First-principles data

HSE06-D3(BJ)//r2SCAN+rVV10 gives the etch step (*CH2)(*O)2SiF + H(g) → (*O)2SiF• + *CH3 (H• breaking the Si-C back bond, from the C side; CH2 in place of one of the site's O neighbours) on α-cristobalite SiO2(101) with 4.9 single silanols per nm² (1.63 nm² cell) (remark: this method missed its lab check on barriers; semilocal DFT tends to lower or remove radicals' barriers) a reaction barrier with respect to the adsorbed reactant of 1.35 eV, a transition-state energy relative to the separated reactants of 1.33 eV and an overall energy barrier (largest energy rise from any state to any later state) of 1.35 eV.
HSE06-D3(BJ)//r2SCAN+rVV10 gives the etch step (*Si)SiF3 + H2O(g) → *SiH + SiF3(OH)(g) (H2O breaking the last Si-Si back bond; once the site has reacted with 2 HF) on Si(111) with one H on each top Si atom (cell area 1.15 nm²) (remark: r2SCAN+rVV10 missed its lab check on barriers; a lower path may exist) a reaction barrier with respect to the adsorbed reactant of 1.60 eV, a transition-state energy relative to the separated reactants of 1.41 eV and an energy barrier of the back reaction from the adsorbed products of 3.03 eV.
HSE06-D3(BJ)//r2SCAN+rVV10 gives the reaction O-H* + Si3H8 → O-SiH2(SiH3)* + SiH4 on amorphous Al2O3 with 7.2 OH per nm² (1.11 nm² cell) (remark: r2SCAN+rVV10 missed its lab check on barriers; a higher saddle may lie on the way; includes a surface proton's move; one patch of a glass that a learned potential made; other bonds change too; the slab has a lower form) an energy barrier with respect to the adsorbed state of 1.02 eV.
HSE06-D3(BJ)//r2SCAN+rVV10 predicts that the reaction GeH4(g) + Cl* → GeH3* + HCl(g) (exchange with a surface group; the two bonds swap partners) at a surface Ge atom next to Ge on Cl-covered Si(001)-2×1 (2.36 nm² cell) (remark: not checked against measurements) has an activation energy with respect to the adsorbed reactant of 1.47 eV, a transition-state energy relative to the separated reactants of 1.29 eV and a reverse barrier height with respect to the products in their adsorbed state of 1.21 eV.
r2SCAN+rVV10 predicts that the reaction Ge2H6(g) + H* → GeH3* + GeH4(g) (exchange with a surface group; the molecule's Ge atom gives one of its own H atoms to the leaving group, and takes the surface's) at a surface Ge atom on (111) face of germanium capped with hydrogen atoms (surface supercell of 1.25 nm²) (remark: not checked against measurements; the saddle covers only part of the step) has an activation energy with respect to the adsorbed reactant of 1.49 eV, a transition-state energy relative to the separated reactants of 1.28 eV, a reverse barrier height with respect to the products in their adsorbed state of 1.70 eV and an energetic span δE, max(Ej − Ei) with state j after state i, desorption included of 1.49 eV.
ωB97M-V//r2SCAN+rVV10 gives the reaction [C5H7O2]* + Hf(OtBu)4 → OtBu* + [C5H7O2]Hf(OtBu)3 (Hf(OtBu)4 = tetrakis(tert-butoxo)hafnium) at a full inhibitor layer of acetylacetone (enol) (bound by Hacac + NH2* → C5H7O2* + NH3; 3.4 per nm²), less one molecule per cell, on amorphous Si3N4 with 4.3 NH2 and 4.3 NH per 100 Å² of surface (supercell area of 1.16 nm²) (remark: not checked against measurements; crowded by its periodic images; from a constrained structure, not a true saddle; its edge-sharing tetrahedra may be unusually reactive; one patch of a glass that a learned potential made; the slab has a lower form) an energy barrier with respect to the adsorbed state of 4.85 eV.